crystal  system  theory  remark  result
hydroxylated α-cristobalite SiO2(101) (4.9 OH/nm², single silanols)  etch step (*O)3TiF + HCl(g) → (*O)2TiClF···*OH (HCl adding across the Ti-O back bond; Ti in place of the reacting Si atom), simulation box with 1.63 nm² in-plane area  r2SCAN+rVV10  -  E_HOMO (slab, before reaction, vs. vacuum) -8.26 eV; E_LUMO (slab, before reaction, vs. vacuum) -3.30 eV; change in surface-normal dipole per cell at the TS vs. the pre-reaction surface (outward positive) -0.18 e Å
Si(100)-2×1 with the dangling bond of every dimer atom saturated by one F  etch step (*Si)2(*SiF)SiF + HF(g) → (*Si)(*SiF)SiF2 + *SiH (HF breaking the Si-Si back bond; biaxially strained by +2%), simulation box with 1.23 nm² in-plane area  r2SCAN+rVV10  its k-points omit Γ, so the gap may be too wide  E_HOMO (slab, before reaction, vs. vacuum) -6.90 eV; E_LUMO (slab, before reaction, vs. vacuum) -5.51 eV